Hf$_{3}$TiAl$_{2}$C$_{2}$ (P3m1)
functional: r2SCAN meta-GGA
lattice parameter a: 3.215 Å
unit-cell parameter c: 14.18 Å